Simulation summary

| Crystal | Symmetry | experimental value | Theory | Bulk modulus [GPa] |
|---|---|---|---|---|
| CeNiC2 | Amm2 | - | PBE, Reuss's bound, as under hydrostatic pressure | 135 |
| powellite (CaMoO4) | - | bulk modulus = 83 GPa | BEEF-vdW | 67 |
| strontiofluorite (SrF2) | - | bulk modulus = 69.9 GPa (300 K, from single-crystal elastic constants) | r2SCAN | 75 |
| alpha-NiS | P63/mmc | bulk modulus = 156 GPa (NiAs type, diamond-anvil powder XRD) | PBE0 | 109 |
| rock-salt LaS | Fm-3m | bulk modulus = 83 GPa (fcc) | PBEsol | 90 |
| zinc-blende AlAs | - | bulk modulus = 78.1 GPa | revTPSS | 71 |
| delafossite PdCrO2 | - | - | HSE06+D3 | 204 |
| Mg7Si4O14(OH)2 | C2 | Mg1.75SiH0.5O4 (alloy, hydrous wadsleyite, Imma): bulk modulus = 153 GPa (single crystal, 298 K, K0' fixed at 4, X-ray diffraction) | optB86b-vdW | 139 |